Compound	Space group	Functional	Formation energy [eV/atom]
Zr3N	P63/mmc	DFT (PBEsol)	-0.96